{"formula": "double perovskite LiLa2NbO6", "case": "(010) surface plane, 5.8 Å film", "xc": "HSE06 hybrid DFT", "theoretical minimum direct band gap [eV]": 4.731}
{"formula": "Rb2LiCoCl6", "sg": "P-3m1, trigonal", "xc": "vdW-DF3-opt2", "theoretical minimum direct band gap [eV]": 1.308}
{"formula": "Rb3AuSn4", "sg": "Pmmn, orthorhombic", "case": "(100) surface plane, 7.1 Å film", "xc": "r2SCAN meta-GGA", "theoretical minimum direct band gap [eV]": 1.139}
{"formula": "Sb2OS2", "sg": "Cmc21", "case": "(110) surface, 14.8 Å film", "xc": "HSEsol", "theoretical minimum direct band gap [eV]": 2.239}